cubic gallium(III) arsenide (space group F-43m), Sn on the Ga sublattice at the As-terminated core of the Frank partial dislocation of vacancy character, Burgers vector 1/3⟨111⟩, line along ⟨110⟩, fault plane (111), lowest core structure found, one defect per 16.0 Å of line; r²SCAN; distance from Sn to its nearest atom (at the core, charge +1) 2.59 Å; Löwdin charge of Sn (at the core, charge +1) 0.49 e; distance of its best site from the core's centre (charge +1) 1.6 Å; excess Voronoi volume of its best site in the clean core (charge +1) 2.6 %